DFT-r2SCAN predicts that Ti3Ga2Al (#65) has an ε_2 at 3 eV excluding the intraband (Drude) term of 13 and an ε_2 at 5 eV excluding the intraband (Drude) term of 13.

DFT-r2SCAN gives Ba4Pd3Ga (#25) an ε_2 at 3 eV excluding the intraband (Drude) term of 10 and an ε_2 at 5 eV excluding the intraband (Drude) term of 3.4.

DFT-r2SCAN gives La7Ag (#225) an ε_2 at 3 eV excluding the intraband (Drude) term of 7.7 and an ε_2 at 5 eV excluding the intraband (Drude) term of 4.2.

DFT-r2SCAN gives ZrNbBi (#139) an ε_2 at 3 eV excluding the intraband (Drude) term of 11 and an ε_2 at 5 eV excluding the intraband (Drude) term of 14.

DFT-r2SCAN predicts that BaPd3Al5 (Cmcm) has an ε_2 at 3 eV excluding the intraband (Drude) term of 9.4 and an ε_2 at 5 eV excluding the intraband (Drude) term of 4.9.

DFT-r2SCAN gives Mg5Ag2Ga5 (#12) an ε_2 at 0.5 eV excluding the intraband (Drude) term of 94, an ε_2 at 0.75 eV excluding the intraband (Drude) term of 60, an ε_2 at 1 eV excluding the intraband (Drude) term of 40, an ε_2 at 1.25 eV excluding the intraband (Drude) term of 33, an ε_2 at 1.5 eV excluding the intraband (Drude) term of 33 and an ε_2 at 2 eV excluding the intraband (Drude) term of 28.

r2SCAN+rVV10 predicts that Sr4Bi2Sb (#122) has an ε_2 at 0.5 eV excluding the intraband (Drude) term of 37, an ε_2 at 0.75 eV excluding the intraband (Drude) term of 7.2, an ε_2 at 1 eV excluding the intraband (Drude) term of 6.8, an ε_2 at 1.25 eV excluding the intraband (Drude) term of 4.4, an ε_2 at 1.5 eV excluding the intraband (Drude) term of 1.6 and an ε_2 at 2 eV excluding the intraband (Drude) term of 0.31.

DFT-r2SCAN gives Mg4AuBi (#123) an ε_2 at 3 eV excluding the intraband (Drude) term of 13 and an ε_2 at 5 eV excluding the intraband (Drude) term of 4.2.

DFT-r2SCAN gives CaRh3Si7 (#167) an ε_2 at 3 eV excluding the intraband (Drude) term of 21 and an ε_2 at 5 eV excluding the intraband (Drude) term of 15.

DFT-r2SCAN gives CaRh2PdB (#123) an ε_2 at 3 eV excluding the intraband (Drude) term of 11 and an ε_2 at 5 eV excluding the intraband (Drude) term of 4.8.

r2SCAN+rVV10 gives CuSb2 (#164) an ε_2 at 3 eV excluding the intraband (Drude) term of 9.5 and an ε_2 at 5 eV excluding the intraband (Drude) term of 4.3.

DFT-r2SCAN gives Ba4YSn3O12 (Im-3m) an ε_2 at 3 eV excluding the intraband (Drude) term of 0.08 and an ε_2 at 5 eV excluding the intraband (Drude) term of 0.83.

r2SCAN+rVV10 predicts that BaYbCdSbP (#36) has an ε_2 at 3 eV excluding the intraband (Drude) term of 12 and an ε_2 at 5 eV excluding the intraband (Drude) term of 8.5.

DFT-r2SCAN predicts that Y4Au3Sn (#25) has an ε_2 at 3 eV excluding the intraband (Drude) term of 6.5 and an ε_2 at 5 eV excluding the intraband (Drude) term of 8.1.

DFT-r2SCAN gives Li2ZrAs2 (#164) an ε_2 at 0.5 eV excluding the intraband (Drude) term of 0.12, an ε_2 at 0.75 eV excluding the intraband (Drude) term of 4.6, an ε_2 at 1 eV excluding the intraband (Drude) term of 11, an ε_2 at 1.25 eV excluding the intraband (Drude) term of 14, an ε_2 at 1.5 eV excluding the intraband (Drude) term of 20 and an ε_2 at 2 eV excluding the intraband (Drude) term of 17.

DFT-r2SCAN gives Y5Zn2Sb (#140) an ε_2 at 3 eV excluding the intraband (Drude) term of 7.5 and an ε_2 at 5 eV excluding the intraband (Drude) term of 6.8.

DFT-r2SCAN gives Sc3Ir2Si4 (C2/m) an ε_2 at 3 eV excluding the intraband (Drude) term of 14 and an ε_2 at 5 eV excluding the intraband (Drude) term of 9.6.

DFT-r2SCAN gives Pd5PtSb2 (#55) an ε_2 at 0.5 eV excluding the intraband (Drude) term of 39, an ε_2 at 0.75 eV excluding the intraband (Drude) term of 19, an ε_2 at 1 eV excluding the intraband (Drude) term of 15, an ε_2 at 1.25 eV excluding the intraband (Drude) term of 13, an ε_2 at 1.5 eV excluding the intraband (Drude) term of 22 and an ε_2 at 2 eV excluding the intraband (Drude) term of 39.

DFT-r2SCAN predicts that BaPd2Sn (#59) has an ε_2 at 0.5 eV excluding the intraband (Drude) term of 30, an ε_2 at 0.75 eV excluding the intraband (Drude) term of 24, an ε_2 at 1 eV excluding the intraband (Drude) term of 19, an ε_2 at 1.25 eV excluding the intraband (Drude) term of 14, an ε_2 at 1.5 eV excluding the intraband (Drude) term of 13 and an ε_2 at 2 eV excluding the intraband (Drude) term of 12.

DFT-r2SCAN gives MgPd3Al6 (#11) an ε_2 at 0.5 eV excluding the intraband (Drude) term of 71, an ε_2 at 0.75 eV excluding the intraband (Drude) term of 42, an ε_2 at 1 eV excluding the intraband (Drude) term of 35, an ε_2 at 1.25 eV excluding the intraband (Drude) term of 28, an ε_2 at 1.5 eV excluding the intraband (Drude) term of 23 and an ε_2 at 2 eV excluding the intraband (Drude) term of 22.

DFT-r2SCAN predicts that TiTaB (#63) has an ε_2 at 3 eV excluding the intraband (Drude) term of 16 and an ε_2 at 5 eV excluding the intraband (Drude) term of 11.

DFT-r2SCAN gives NbZnGa2 (#123) an ε_2 at 0.5 eV excluding the intraband (Drude) term of 42, an ε_2 at 0.75 eV excluding the intraband (Drude) term of 23, an ε_2 at 1 eV excluding the intraband (Drude) term of 17, an ε_2 at 1.25 eV excluding the intraband (Drude) term of 19, an ε_2 at 1.5 eV excluding the intraband (Drude) term of 16 and an ε_2 at 2 eV excluding the intraband (Drude) term of 16.

DFT-r2SCAN predicts that MnRh3Zn4 (#123) has an ε_2 at 3 eV excluding the intraband (Drude) term of 12 and an ε_2 at 5 eV excluding the intraband (Drude) term of 4.9.

DFT-r2SCAN predicts that TiFeRh2 (P4/mmm) has an ε_2 at 0.5 eV excluding the intraband (Drude) term of 28, an ε_2 at 0.75 eV excluding the intraband (Drude) term of 40, an ε_2 at 1 eV excluding the intraband (Drude) term of 41, an ε_2 at 1.25 eV excluding the intraband (Drude) term of 34, an ε_2 at 1.5 eV excluding the intraband (Drude) term of 34 and an ε_2 at 2 eV excluding the intraband (Drude) term of 34.